Calculated properties

trigonal CrPdBa$_{2}$O$_{6}$ (space group #164)
functional: HSE06
electronic dielectric constant: 4.84
refractive index: 2.20
birefringence magnitude: 0.625
below-bandgap Fresnel reflectance: 0.141
electronic polarizability volume: 19.0 Å³ per formula unit

hexagonal antiperovskite Ba$_{3}$SbN
functional: HSE06
electronic dielectric constant: 8.44
refractive index: 2.91
birefringence magnitude: 0.064
below-bandgap Fresnel reflectance: 0.238
electronic polarizability volume: 27.7 Å³ per formula unit

half-Heusler BiPdLa
functional: r²SCAN and r²SCAN+rVV10
electronic dielectric constant: 19.0
lattice contribution to the static dielectric constant: 2.38
refractive index: 4.36
birefringence magnitude: 0.000
below-bandgap Fresnel reflectance: 0.393
electronic polarizability volume: 16.7 Å³ per formula unit

orthorhombic Mg$_{5}$B$_{3}$O$_{9}$F (space group #62)
functional: HSE06
electronic dielectric constant: 2.62
refractive index: 1.62
birefringence magnitude: 0.034
below-bandgap Fresnel reflectance: 0.056
electronic polarizability volume: 14.1 Å³ per formula unit

Co2O(PO4) (space group C2/c)
functional: HSE06
electronic dielectric constant: 4.63
refractive index: 2.15
birefringence magnitude: 0.412
below-bandgap Fresnel reflectance: 0.133
electronic polarizability volume: 11.3 Å³ per formula unit

rhombohedral TeSe$_{2}$ (space group #166)
functional: r²SCAN and r²SCAN+rVV10
electronic dielectric constant: 15.9
lattice contribution to the static dielectric constant: 82.6
refractive index: 3.99
birefringence magnitude: 1.887
below-bandgap Fresnel reflectance: 0.359
electronic polarizability volume: 18.2 Å³ per formula unit

monoclinic TbO$_{2}$H$_{2}$Cl (space group #11)
functional: HSE06
electronic dielectric constant: 3.22
refractive index: 1.79
birefringence magnitude: 0.060
below-bandgap Fresnel reflectance: 0.081
electronic polarizability volume: 7.26 Å³ per formula unit

LiBa4Sb3O12 (space group Im-3m)
functional: r2SCAN
electronic dielectric constant: 4.06
lattice contribution to the static dielectric constant: 20.5
refractive index: 2.01
birefringence magnitude: 0.000
below-bandgap Fresnel reflectance: 0.113
electronic polarizability volume: 33.7 Å³ per formula unit

Cs3BS3 (space group P21/c)
functional: HSE06
electronic dielectric constant: 3.37
refractive index: 1.83
birefringence magnitude: 0.051
below-bandgap Fresnel reflectance: 0.087
electronic polarizability volume: 23.9 Å³ per formula unit

orthorhombic AgNa$_{3}$S$_{2}$ (space group #72)
functional: HSE06
electronic dielectric constant: 3.67
refractive index: 1.92
birefringence magnitude: 0.025
below-bandgap Fresnel reflectance: 0.099
electronic polarizability volume: 15.5 Å³ per formula unit

triclinic TiAg$_{2}$BaSe$_{3}$S (space group #1)
functional: r²SCAN and r²SCAN+rVV10
electronic dielectric constant: 7.77
lattice contribution to the static dielectric constant: 6.57
refractive index: 2.79
birefringence magnitude: 0.173
below-bandgap Fresnel reflectance: 0.223
electronic polarizability volume: 34.4 Å³ per formula unit

Li4SrP2 (space group R-3m)
functional: HSE06
electronic dielectric constant: 6.61
refractive index: 2.57
birefringence magnitude: 0.128
below-bandgap Fresnel reflectance: 0.193
electronic polarizability volume: 19.4 Å³ per formula unit

nine-layer rhombohedral RuBaO$_{3}$
functional: PBEsol+U
electronic dielectric constant: 17.7
lattice contribution to the static dielectric constant: 35.9
refractive index: 4.21
birefringence magnitude: 3.163
below-bandgap Fresnel reflectance: 0.379
electronic polarizability volume: 13.6 Å³ per formula unit

tetragonal ReLa$_{2}$O$_{5}$ (space group #87)
functional: HSE06
electronic dielectric constant: 4.55
refractive index: 2.13
birefringence magnitude: 0.061
below-bandgap Fresnel reflectance: 0.131
electronic polarizability volume: 15.6 Å³ per formula unit

infinite-layer CuSrO$_{2}$
functional: PBEsol+U
electronic dielectric constant: 9.43
lattice contribution to the static dielectric constant: 7.64
refractive index: 3.07
birefringence magnitude: 1.454
below-bandgap Fresnel reflectance: 0.259
electronic polarizability volume: 9.18 Å³ per formula unit

NdPO4 (space group P6222)
functional: r2SCAN
electronic dielectric constant: 2.77
lattice contribution to the static dielectric constant: 4.95
refractive index: 1.66
birefringence magnitude: 0.101
below-bandgap Fresnel reflectance: 0.062
electronic polarizability volume: 8.27 Å³ per formula unit
experimental value: NdPO4 (monazite, P21/c): refractive index = 1.793 (at 589 nm, least principal value, natural mineral)

tetragonal RuNiTi$_{2}$Sb$_{2}$ (space group #122)
functional: HSE06
electronic dielectric constant: 17.9
refractive index: 4.24
birefringence magnitude: 0.027
below-bandgap Fresnel reflectance: 0.382
electronic polarizability volume: 22.0 Å³ per formula unit

triclinic MoO$_{3}$ (space group #2)
functional: r2SCAN
electronic dielectric constant: 5.40
lattice contribution to the static dielectric constant: 22.2
refractive index: 2.32
birefringence magnitude: 0.410
below-bandgap Fresnel reflectance: 0.159
electronic polarizability volume: 7.59 Å³ per formula unit
experimental value: MoO3 (Pnma): electronic permittivity = 5.7, refractive index = 2.3

triclinic Sr$_{2}$CuSe$_{3}$O$_{9}$ (space group #2)
functional: HSE06
electronic dielectric constant: 3.21
refractive index: 1.79
birefringence magnitude: 0.054
below-bandgap Fresnel reflectance: 0.080
electronic polarizability volume: 22.7 Å³ per formula unit

monoclinic Mg$_{3}$Se$_{2}$S (space group #9)
functional: r²SCAN and r²SCAN+rVV10
electronic dielectric constant: 4.10
lattice contribution to the static dielectric constant: 2.41
refractive index: 2.02
birefringence magnitude: 0.001
below-bandgap Fresnel reflectance: 0.115
electronic polarizability volume: 18.0 Å³ per formula unit

orthorhombic VCuAgO$_{4}$ (space group #62)
functional: HSE06
electronic dielectric constant: 4.73
refractive index: 2.17
birefringence magnitude: 0.052
below-bandgap Fresnel reflectance: 0.137
electronic polarizability volume: 11.0 Å³ per formula unit

orthorhombic InYBa$_{2}$Te$_{5}$ (space group #36)
functional: r²SCAN and r²SCAN+rVV10
electronic dielectric constant: 7.56
lattice contribution to the static dielectric constant: 6.51
refractive index: 2.75
birefringence magnitude: 0.167
below-bandgap Fresnel reflectance: 0.218
electronic polarizability volume: 53.4 Å³ per formula unit

orthorhombic KGdCO$_{3}$F$_{2}$ (space group #70)
functional: HSE06
electronic dielectric constant: 2.54
refractive index: 1.59
birefringence magnitude: 0.106
below-bandgap Fresnel reflectance: 0.052
electronic polarizability volume: 8.61 Å³ per formula unit

orthorhombic MnSr$_{2}$BaS$_{4}$ (space group #63)
functional: r²SCAN+rVV10 and HSE06
remark: has imaginary modes
electronic dielectric constant: 4.51
refractive index: 2.12
birefringence magnitude: 0.028
below-bandgap Fresnel reflectance: 0.130
electronic polarizability volume: 27.5 Å³ per formula unit
frequency of the highest polar LO mode: 356 cm^-1